First-principles data

Crystal; Space group; Case; Theory; Result
monoclinic F5SrY; C2/c, no. 15; substitutional Ti on the Y site, 1-in-4 replacement; HSE06 hybrid DFT; "a-axis length 4.261 angstrom; lattice constant b 15.57 angstrom; length of lattice vector c 5.634 angstrom; average bond length at the dopant site (8 nearest neighbors) 2.119 angstrom; change in average atomic volume -3.300 %"
NbPdGe; Pnma; -; PET-OMat-S (machine-learned potential); "GH 69.81 GPa; aggregate Young's modulus Y (VRH) 184.8 GPa; highest Γ-point phonon frequency of the simulation cell 260.2 cm-1; Poisson's ratio from the Hill-averaged bulk and shear moduli 0.324; aggregate compressional wave velocity VP 5.364 km/s; vt (polycrystal) 2.738 km/s"